Computed values

With r²SCAN with HSE06 band edges, we obtain for Ni on the Al site in aluminum nitride (AlN) [Fm-3m] a luminescence band width at 300 K for capture of an electron by the defect with charge 0 of 0.65 eV.
With r²SCAN with HSE06 band edges, we obtain for Br on the Te site in RhGeTe [Pbca] (in the growth regime where the defect forms most readily) (remark: further charges may be stable) a defect formation energy E^f for a mid-gap Fermi level of 0.89 eV.
Calculations on SrMnF6(01-12) surface [R-3m] (top layer F, then 2 F, from the bulk band edges) with r²SCAN+U yield an E_vac − E_CBM of 5.8 eV.
Calculations on Mg3(PO4)2·8H2O [C2/m] with r²SCAN+rVV10 yield a depth of the monolayer conduction band minimum below the vacuum level of 1.02 eV, a geometric thickness of one layer (without vdW radii) of 6.61 angstrom, an interlayer d-spacing of the bulk of 6.50 angstrom and a minimum interatomic separation between neighbouring layers of 1.86 angstrom.